Mg gate on HfO2 / r2SCAN meta-GGA (remark: a learned potential made the glass; this method failed a lab check: effective work function on HfO₂) / effective work function (EWF) 3.227 eV
crystalline Ir3W gate on HfO2 / r2SCAN meta-GGA (remark: a learned potential made the glass; this method failed its lab check) / effective work function (EWF) 4.678 eV
crystalline NbTiC2 gate on ZrO2, interfacial oxygen 4.5 nm⁻² / r2SCAN meta-GGA (remark: a learned potential made the glass; this method failed its lab check) / effective work function (EWF) 3.686 eV
V3Zr gate on SiO2 / r2SCAN meta-GGA (remark: a learned potential made the glass) / effective work function (EWF) 3.740 eV / vacuum work function of the separated metal slab 3.414 eV / unrelaxed Wad 2.540 J/m²
crystalline Nb3TaC4 on amorphous Al2O3 with 2 O/nm² between them / r2SCAN meta-GGA (remark: a learned potential made the glass; this method failed its lab check) / effective work function (EWF) 4.980 eV
largely disordered TlZn on amorphous ZrO2 with 2 O/nm² between them / r2SCAN meta-GGA (remark: a learned potential made the glass; this method failed its lab check) / effective work function (EWF) 4.346 eV
crystalline Ir on amorphous Al2O3 with 7 O/nm² between them / r2SCAN meta-GGA (remark: a learned potential made the glass; this method failed its lab check) / effective work function (EWF) 6.359 eV
Ta3Pt on amorphous SiO2 / r2SCAN meta-GGA (remark: a learned potential made the glass) / effective work function (EWF) 4.293 eV / vacuum work function of the separated metal slab 4.224 eV
largely disordered RuZr on amorphous HfO2 / r2SCAN meta-GGA (remark: a learned potential made the glass; this method failed its lab check) / effective work function (EWF) 3.832 eV
AgOs gate on HfSiO4 / r2SCAN meta-GGA (remark: a learned potential made the glass; this method failed a lab check: effective work function on HfO₂) / effective work function (EWF) 4.171 eV
crystalline VN gate on HfO2, interfacial oxygen 4.5 nm⁻² / r2SCAN meta-GGA (remark: a learned potential made the glass; this method failed its lab check) / effective work function (EWF) 5.294 eV
Tl3Co gate on Al2O3 / r2SCAN meta-GGA (remark: a learned potential made the glass; this method failed a lab check: effective work function on HfO₂) / effective work function (EWF) 3.848 eV
Hf3Al gate on Al2O3 / r2SCAN meta-GGA (remark: a learned potential made the glass; this method failed a lab check: effective work function on HfO₂) / effective work function (EWF) 3.651 eV
crystalline ScWN2 gate on HfO2, interfacial oxygen 4.5 nm⁻² / r2SCAN meta-GGA (remark: a learned potential made the glass; this method failed its lab check) / effective work function (EWF) 4.429 eV
crystalline Ta3MoC4 gate on HfO2, interfacial oxygen 4.5 nm⁻² / r2SCAN meta-GGA (remark: a learned potential made the glass; this method failed its lab check) / effective work function (EWF) 5.435 eV
crystalline NbAlC2 gate on ZrO2, interfacial oxygen 7 nm⁻² / r2SCAN meta-GGA (remark: a learned potential made the glass; this method failed its lab check) / effective work function (EWF) 4.039 eV
crystalline V3WN4 gate on HfSiO4, interfacial oxygen 2 nm⁻² / r2SCAN meta-GGA (remark: a learned potential made the glass; this method failed its lab check) / effective work function (EWF) 4.816 eV
largely disordered Zr3Tc gate on Al2O3, interfacial oxygen 7 nm⁻² / r2SCAN meta-GGA (remark: a learned potential made the glass; this method failed its lab check) / effective work function (EWF) 3.365 eV
crystalline Cr3Ag gate on ZrO2 / r2SCAN meta-GGA (remark: a learned potential made the glass; this method failed its lab check) / effective work function (EWF) 3.858 eV
crystalline ReTa gate on ZrO2, interfacial oxygen 4.5 nm⁻² / r2SCAN meta-GGA (remark: a learned potential made the glass; this method failed its lab check) / effective work function (EWF) 4.095 eV
AlRu gate on ZrO2 / r2SCAN meta-GGA (remark: a learned potential made the glass; this method failed a lab check: effective work function on HfO₂) / effective work function (EWF) 3.922 eV
IrNb on amorphous Al2O3 / r2SCAN meta-GGA (remark: a learned potential made the glass; this method failed a lab check: effective work function on HfO₂) / effective work function (EWF) 4.086 eV
largely disordered La3Cd gate on ZrO2 / r2SCAN meta-GGA (remark: a learned potential made the glass; this method failed its lab check) / effective work function (EWF) 3.446 eV
AlTc gate on HfO2 / r2SCAN meta-GGA (remark: a learned potential made the glass; this method failed a lab check: effective work function on HfO₂) / effective work function (EWF) 3.719 eV
Al3Ru gate on HfO2 / r2SCAN meta-GGA (remark: a learned potential made the glass; this method failed a lab check: effective work function on HfO₂) / effective work function (EWF) 3.366 eV
crystalline TaTiN2 gate on ZrO2, interfacial oxygen 4.5 nm⁻² / r2SCAN meta-GGA (remark: a learned potential made the glass; this method failed its lab check) / effective work function (EWF) 4.459 eV
V3Ta gate on HfO2 / r2SCAN meta-GGA (remark: a learned potential made the glass; this method failed a lab check: effective work function on HfO₂) / effective work function (EWF) 3.740 eV
crystalline HfWN2 gate on HfO2, interfacial oxygen 7 nm⁻² / r2SCAN meta-GGA (remark: a learned potential made the glass; this method failed its lab check) / effective work function (EWF) 4.591 eV
Re3Mn gate on ZrO2 / r2SCAN meta-GGA (remark: a learned potential made the glass; this method failed a lab check: effective work function on HfO₂) / effective work function (EWF) 4.189 eV
Ru gate on HfSiO4 / r2SCAN meta-GGA (remark: a learned potential made the glass; this method failed a lab check: effective work function on HfO₂) / effective work function (EWF) 4.633 eV
crystalline Ni on amorphous HfO2 with 7 O/nm² between them / r2SCAN meta-GGA (remark: a learned potential made the glass; this method failed its lab check) / effective work function (EWF) 6.073 eV
BiLu gate on ZrO2 / r2SCAN meta-GGA (remark: a learned potential made the glass; this method failed a lab check: effective work function on HfO₂) / effective work function (EWF) 3.563 eV